We ran RPBE ΔSCF on r2SCAN+rVV10 geometries on an Al atom (bonded to 2 C and Cl, and to Ni of the surface) of intact adsorbed AlMe2Cl on pristine NiAl (110) facet (1.08 nm⁻² coverage) (remark: its lab check passed, but had no case like this) and found that its Al 2p3/2 core-level shift with respect to the substrate line is 0.06 eV.
We ran HSE06 ΔSCF on r2SCAN+rVV10 geometries on an Al atom (bonded to 3 Cl, and to Si of the surface) of intact adsorbed AlCl3 on bare Si(100) p(2×2) surface with tilted dimers (0.85 nm⁻² coverage) (remark: not checked against measurements) and found that its XPS chemical shift of Al 2p3/2 vs. Al bonded to 3 Cl in AlCl3(g) is -2.68 eV.
When an Al atom (bonded to H and 2 C, and to O of the surface) of intact adsorbed AlHMe2 on OH-terminated amorphous Al2O3 (7.2 OH nm⁻²) (0.90 nm⁻² coverage) is calculated with r2SCAN ΔSCF on r2SCAN+rVV10 geometries (remark: its lab check passed, but had no case like this; one small patch, and a learned potential made the glass; the surface is metastable, as it has a lower form; a bond of the surface opens), the Al 2p3/2 core-level shift with respect to the substrate line is -1.51 eV, the Al 2p3/2 XPS shift due to initial-state effects, measured from the substrate's own peak is -1.48 eV and the Al 2p3/2 XPS shift due to final-state effects, measured from the substrate's own peak is -0.03 eV.
When a surface Al atom (bonded to 3 N, and to Cl of the adsorbate; level with the adsorbate-free surface's top heavy atom; Al-N 1.84 to 1.94 Å, Al-adsorbate Cl 2.24 Å; one of 2 alike) beside intact adsorbed TiCl4 on bare AlN(10-10) (coverage 1.08 per nm²) is calculated with r2SCAN ΔSCF on r2SCAN+rVV10 geometries (remark: its lab check passed, but had no case like this; partly dissociated, with a bond stretched by over 18%), the Al 2p3/2 core-level shift with respect to the substrate line is 1.23 eV, the Al 2p3/2 XPS shift due to initial-state effects, measured from the substrate's own peak is 1.17 eV and the Al 2p3/2 XPS shift due to final-state effects, measured from the substrate's own peak is 0.06 eV.
We ran r2SCAN ΔSCF on r2SCAN+rVV10 geometries on an Al atom (bonded to 3 C, and to 2 Ru and Al of the surface) of intact adsorbed AlMe3 on pristine RuAl (110) facet (1.00 nm⁻² coverage) (remark: not checked against measurements) and found that its core-level Al 2p3/2 binding-energy shift (relative to Al bonded to 3 C in gaseous AlMe3, after adding the adsorbate-free surface's work function) is -1.85 eV, its initial-state part of the Al 2p3/2 shift (relative to Al bonded to 3 C in gaseous AlMe3, after adding the adsorbate-free surface's work function) is 1.01 eV and its final-state (screening) part of the Al 2p3/2 shift (relative to Al bonded to 3 C in gaseous AlMe3, after adding the adsorbate-free surface's work function) is -2.86 eV.
We ran HSE06 ΔSCF on r2SCAN+rVV10 geometries on an Al atom (bonded to O and 2 C, and to O of the surface) of intact adsorbed AlMe2(OiPr) on α-cristobalite SiO2(101) slab with single (Q3) silanols at a coverage of 4.9 nm⁻² (0.61 nm⁻² coverage) (remark: not checked against measurements) and found that its relative Al 2p3/2 binding energy (zero at Al bonded to O and 2 C in gas-phase Me2AlOiPr) is -0.59 eV.